Simulation summary

CCSD(T)//ωB97X-D3(BJ) gives the gas-phase reaction CoCp(CO) + SiH3OH → CoH(OSiH3)Cp(CO) (second reactant: a molecular model of a lone silanol, in its smallest model; surface modeled: silica) (remark: not checked against measurements) an enthalpy change of the reaction at 298 K of -26.6 kJ mol⁻¹.
r2SCAN ΔSCF predicts that a pair made of interstitial H and the N vacancy in wurtzite aluminum nitride (P63mc) (charge +2, atom: Al with 3 N at 1.83 to 1.84 Å, 2.0 Å from the defect) (remark: such values missed their lab check, which had only other elements; the H fills the vacancy) has an Al 2p core-level shift relative to the perfect crystal of 1.62 eV, an initial-state term of ΔE_B(Al 2p) (defective minus perfect crystal) of 1.69 eV and a final-state contribution to the Al 2p core-level shift relative to the perfect crystal of -0.07 eV.